Calculated properties

Q: What does r2SCAN give for tetragonal Cu3LaY2 (#123)?
A: The mean Bader basin volume (La) is 24.1 Å³, the mean Bader basin volume (Y) is 16.7 Å³ and the mean Bader basin volume (Cu) is 24.5 Å³.